Calculated properties

ScHf2N3 (P-3m1)
functional: PBEsol
logarithmic mean energy of the phonons that couple: 32.1 meV
London penetration depth without defects: 34 nm
coherence length without defects: 404 nm
spread of the superconducting gap over the Fermi surface: 49 %
product of λ and the phonons' mean square energy: 958 meV²

tetragonal Bi1 Li1 O4 Pd2 (P4/nmm, #129)
functional: AMSET without the carriers' screening of phonons (r2SCAN's bands fitted to HSE06's, with spin-orbit coupling)
mobility of electrons at 900 K by AMSET: 11 cm²/(V s)
peak power factor with electrons at 900 K by AMSET: 10.0 μW/(cm K²)
Seebeck coefficient with 10¹⁹ electrons per cm³ at 900 K by AMSET: -420 μV/K
peak figure of merit with electrons at 900 K for an assumed lattice: 0.61
mobility of electrons at 900 K by AMSET along the second-best axis: 12 cm²/(V s)
rate at which polar phonons scatter electrons in the pure crystal at 900 K: 250.7 per ps

monoclinic Ga1 O3 Rb3 (C2/m, #12)
functional: r2SCANh
energy of formation: -1.7 eV per atom

monoclinic CoAs2
functional: r2SCAN
density: 7.54 g/cm³
energy above competing phases: -24 meV/atom
cohesive energy: 3.77 eV/atom
experiment: density 7.477 g/cm³ (Co-safflorite, monoclinic, 299 K, X-ray cell volume)

fluorite-type AuGa2
functional: r2SCAN, harmonic
top of the phonon spectrum by r2SCAN: 182 cm⁻¹
lowest phonon among the waves that double the cell (negative if imaginary) by r2SCAN: 28 cm⁻¹
ratio of the lowest phonon gap's upper edge to its lower (1 if there is no gap) by r2SCAN: 1.08
root-mean-square displacement of Au along one axis at 0 K by r2SCAN: 0.03708 Å
mean frequency of Au's vibrations by r2SCAN: 89 cm⁻¹
mean force constant of Au by r2SCAN: 120 N/m

monoclinic Li2 Se3 Sn1 (Cc, #9), (111) surface
functional: r2SCAN+rVV10
surface energy: 0.5 J/m²

tetragonal Ge1 S2 (I-42d, #122)
functional: HSE06 with spin-orbit coupling
inversion energy by HSE06 (negative if inverted): 3.60 eV
band gap by HSE06 with spin-orbit coupling: 3.38 eV
topological band gap by HSE06: 0.00 eV

tetragonal Cd2 Cu1 Ga1 Te4 (I-42m, #121)
functional: HSEsol
volume: 30 Å³ per atom

Li4GaCr3O8 (P2/m)
functional: r2SCAN+U
shear modulus: 87 GPa
Young's modulus: 217 GPa

In2AsSe (P4/mmm)
functional: r2SCAN
resistivity at 300 K of a square wire 8 nm wide in r2SCAN, with any correction for spin-orbit coupling: 23.0 μΩ cm
Drude lifetime of the electrons at 300 K in r2SCAN, with any correction for spin-orbit coupling: 9.4 fs
phonon-limited resistivity at 77 K by Ziman's formula: 2.61 μΩ cm
plasma energy in r2SCAN, with any correction for spin-orbit coupling: 6.04 eV
rise of the phonon-limited resistivity with temperature at 300 K in r2SCAN, with any correction for spin-orbit coupling: 0.350 % per K
ratio of the highest to the lowest resistivity by direction in r2SCAN, with any correction for spin-orbit coupling: 1.12

Y3Sc2Ga3O12 (Ia-3d)
functional: r2SCAN
electronic permittivity by r2SCAN: 3.90

zinc-blende AlAs (F-43m), temperature: 300, mass of: Al, mass: 74.9
functional: Boltzmann equation in r2SCAN, with Al's mass set to 74.9
mean lattice thermal conductivity at 300 K by the Boltzmann equation in r2SCAN, with one element's mass changed: 50.45 W/(m K)
lattice thermal conductivity in its best direction at 300 K by the Boltzmann equation in r2SCAN, with one element's mass changed: 50.45 W/(m K)
lattice thermal conductivity in its worst direction at 300 K by the Boltzmann equation in r2SCAN, with one element's mass changed: 50.45 W/(m K)
ratio of the best direction's lattice thermal conductivity to the worst's at 300 K by the Boltzmann equation in r2SCAN, with one element's mass changed: 1.00
mean lattice thermal conductivity with one isotope of each element at 300 K by the Boltzmann equation in r2SCAN, with one element's mass changed: 50.45 W/(m K)
mean width of the phonons, as a share of their frequency, at 300 K by the Boltzmann equation in r2SCAN, with one element's mass changed: 0.40 %